According to HISS, a 2D slab of ordered In$_{0.25}$Ga$_{0.75}$Se$_{0.875}$S$_{0.125}$ in No. 8 (1L) has a computed smallest valence-to-conduction band gap at the same k-point of 3.085 eV.
According to r²SCAN+D3(BJ)-ATM, BaAs$_{3}$ in No. 14 has a computed smallest valence-to-conduction band gap at the same k-point of 1.488 eV.
According to GLLB-SC, PtSn$_{2}$Se$_{6}$ in No. 148 has a computed smallest valence-to-conduction band gap at the same k-point of 1.760 eV.
According to DFT-r2SCAN, NaLuSe2 in R-3m has a computed smallest valence-to-conduction band gap at the same k-point of 3.402 eV.
According to DFT-HSE06, Ga3Al2P3Sb2 in Imm2 has a computed smallest valence-to-conduction band gap at the same k-point of 0.980 eV.
According to DFT-PBEsol, MoCa$_{2}$O$_{5}$(100) in No. 5 (12.9 Å thick) has a computed smallest valence-to-conduction band gap at the same k-point of 2.550 eV.
According to r²SCAN-L, ScSeS in No. 2 has a computed smallest valence-to-conduction band gap at the same k-point of 1.384 eV.
At the HISS level, the (100) surface of CdHg2SSe2 in Cmc21 (12.8 Å film) shows a computed smallest valence-to-conduction band gap at the same k-point of 1.858 eV.
According to HISS, TiCu$_{2}$Li$_{2}$S$_{4}$(001) in No. 121 (5.6 Å thick) has a computed smallest valence-to-conduction band gap at the same k-point of 3.439 eV.
At the DFT-HSE06 level, tetragonal scheelite bismuth vanadate(101) in No. 88 (4.7 Å thick) shows a computed smallest valence-to-conduction band gap at the same k-point of 4.604 eV.
According to DFT-HSE06, a 2D slab of ordered WSe$_{0.5}$Te$_{1.5}$ in No. 26 (2-layer-thick film) has a computed smallest valence-to-conduction band gap at the same k-point of 1.305 eV.
At the DFT-HSE06 level, Ba$_{2}$GeO$_{2}$Te$_{2}$ in No. 11 shows a computed smallest valence-to-conduction band gap at the same k-point of 1.525 eV.
At the TASK level, a (010) slab of GaNaK$_{2}$As$_{2}$ (thickness of about 7 Å, with substitution of the outermost K by Rb) (remark: doubtful: the cell, or its vacuum, may be too small for this result) shows a computed smallest valence-to-conduction band gap at the same k-point of 1.139 eV.
At the DFT-PBEsol level, YbNi(010) in No. 62 (5.8 Å thick) (remark: doubtful: the gap is so narrow that the bands may be crossed or inverted) shows a computed smallest valence-to-conduction band gap at the same k-point of 0.027 eV.
According to DFT-PBEsol, Zn$_{2}$BeSe$_{2}$Te(11$\bar{2}$0) in No. 156 (8.0 Å thick) has a computed smallest valence-to-conduction band gap at the same k-point of 2.076 eV.
At the DFT-HSE06 level, ordered Hg$_{0.2}$Zn$_{0.8}$S$_{0.6}$Se$_{0.4}$(100) in No. 44 (5.9 Å thick) shows a computed smallest valence-to-conduction band gap at the same k-point of 2.568 eV.
According to DFT-r2SCAN, YSeO$_{3}$F(001) in No. 14 (10.6 Å thick) has a computed smallest valence-to-conduction band gap at the same k-point of 4.464 eV.
According to DFT-HSE06, ordered Mg$_{0.25}$Cd$_{0.75}$S$_{0.25}$Se$_{0.75}$(010) in No. 8 (6.4 Å thick) has a computed smallest valence-to-conduction band gap at the same k-point of 2.921 eV.
At the HISS level, ordered Mg$_{0.4}$Cd$_{0.2}$Zn$_{0.4}$Se(11$\bar{2}$0) in No. 160 (4.1 Å thick) shows a computed smallest valence-to-conduction band gap at the same k-point of 3.575 eV.
At the DFT-HSE06 level, HgK$_{2}$GeSe$_{4}$ in No. 121 shows a computed smallest valence-to-conduction band gap at the same k-point of 2.605 eV.
According to DFT-HSE06, SnPbSTe in No. 11 has a computed smallest valence-to-conduction band gap at the same k-point of 0.883 eV.
According to DFT-HSE06, BaZnO2 in Pnma has a computed smallest valence-to-conduction band gap at the same k-point of 3.917 eV.
At the HISS level, ordered In$_{0.6}$Ga$_{0.4}$As$_{0.4}$Sb$_{0.6}$(100) in No. 119 (6.6 Å thick) shows a computed smallest valence-to-conduction band gap at the same k-point of 0.715 eV.
At the HISS level, a 2D slab of CBiO$_{3}$ in No. 166 (1L) shows a computed smallest valence-to-conduction band gap at the same k-point of 3.736 eV.